Computed values

Crystal, System, Theory, Remark, Result
"NH2/NH-terminated amorphous Si3N4 (4.3 NH2/nm², 4.3 NH/nm²)", "reaction [C5H7O2]* + Ru(PhEt)(Et-chd) → [C5H7O2]Ru(PhEt)* + Et-chd (Ru(PhEt)(Et-chd) = (1-ethyl-1,4-cyclohexadiene)(ethylbenzene)ruthenium) at a full inhibitor layer of acetylacetone (enol) (bound by Hacac + NH2* → C5H7O2* + NH3; 3.4 per nm²), in-plane cell area 1.16 nm²", optB88-vdW//r2SCAN+rVV10, "not checked against measurements; from a constrained structure, not a true saddle; its edge-sharing tetrahedra may be unusually reactive; one patch of a glass that a learned potential made; the products lie above the transition state; the slab has a lower form", transition-state energy referenced to the reactants at infinite separation 0.97 eV
"thermal ALD of Rh on Rh(111) using sequential pulses of CpRh(cod), CH3CH2I and H2", "doses: 10 Pa for 2 s then 100 Pa for 10 s then 100 Pa for 10 s, with 5 s purges, cod: 1,5-cyclooctadiene", a mean-field microkinetic model on optB88-vdW//rev-vdW-DF2 (worse than guessing on published processes), "this model missed its lab check; the model has no sink for the precursor's carbon, so any that stays limits growth; no sign that the precursor is stable", "upper bound of the ALD temperature window, 50–400 °C scan 400 °C"